Formula & Space group & Case & Theory & First-shell C bond distance (max.) [Å] & Lattice strain Δd/d$_{0}$ of the (010) planes [%] \\
\hline
ordered Ge$_{0.5}$Si$_{4.5}$C & Cm, monoclinic & +1.5% biaxial strain parallel to (010) & r2SCAN & 2.077 & -0.778 \\